First-principles data

| compound | symmetry | functional | result |
|---|---|---|---|
| CdGa2SiAs4 | I-42m | HSE06 | calculated minimum direct band gap 1.14 eV; mass per unit volume 5.12 g/cm^3; energy above the convex hull of competing phases 10 meV/atom |
| monoclinic NaS2O3 | C2, monoclinic | r2SCAN+rVV10 | average volume per atom 16.1 Å³/atom |
| rhombohedral Li4CaBi2 | R-3m, rhombohedral | r2SCAN | total magnetic moment per atom 0.00 μ_B/atom |
| tetragonal KBa4Sb3O | I4/mcm, tetragonal | r2SCAN+rVV10 | mass per unit volume 4.98 g/cm^3; energy above the convex hull of competing phases -42 meV/atom; crystal binding energy relative to isolated atoms 3.92 eV/atom |